SCAN+rVV10 run on Pd₂SiY (P6₃/mmc, no. 194) finished: electronic density of states near the Fermi level (within about 0.2 eV) = 0.419 states/eV per atom